formula  space group  functional  mean plasma energy ħω_p [eV]
Mo3RaTe3  P63/m  r2SCAN+rVV10, from the Fermi surface  2.29